| Crystal | System | Theory | Remark | E<sub>initial</sub> w.r.t. isolated dangling bond (q = 0) + H<sub>2</sub>(g) + hole at the Al<sub>0.25</sub>Ga<sub>0.75</sub>N VB edge [eV] | Energy of the final state with respect to the bare neutral dangling bond, a free H<sub>2</sub> molecule and a hole at the Al<sub>0.25</sub>Ga<sub>0.75</sub>N valence band maximum [eV] |
|---|---|---|---|---|---|
| N dangling bond (back-bonded to two Ga and one Al) near the Al<sub>2</sub>O<sub>3</sub>/Al<sub>0.25</sub>Ga<sub>0.75</sub>N(0001) interface | 1.1 Å into the Al0.25Ga0.75N from interface 2, the N face, (000-1), of Al0.25Ga0.75N against Al2O3, total charge +1, reaction: among the atoms of N-H + H on an anion, a step that breaks N-H and O-H and forms N-H and O-H | HISS | one path at one site in one model; not checked against measurements | -4.20 | -4.20 |